Computed values

| crystal | system | method | Hf–N separation for the bond that undergoes scission in the reaction [angstrom] | Mayer bond index of the Hf-N bond that the reaction cleaves | H–Si separation for the bond that undergoes scission in the reaction [angstrom] | Mayer bond index of the H-Si bond that the reaction cleaves | Hf–Si distance (bond formed in the reaction) [angstrom] | Hf-Si Mayer bond order (bond formed by the reaction) |
|---|---|---|---|---|---|---|---|---|
| product complex of the gas-phase silylation Hf(N(CH3)2)3Cp + SiH4 → Hf(N(CH3)2)2(SiH3)Cp + HN(CH3)2 | in the singlet electronic state | ωB97X-D3(BJ) | 2.43 | 0.36 | 2.68 | 0.00 | 2.79 | 0.80 |